{"compound": "wurtzite AlN", "system": "magnesium-oxygen pair (MgAl–ON), charge +1, spin 1/2, about Cs symmetry, nucleus: N with 3 Al at 1.91 Å and 1 Mg at 2.21 Å, with the most spin", "method": "r2SCAN on HSE06 geometries", "quadrupole coupling eQVzz/h of ¹⁴N [MHz]": 3.73, "net spin on the atom (in its Voronoi cell) [electrons]": 0.475}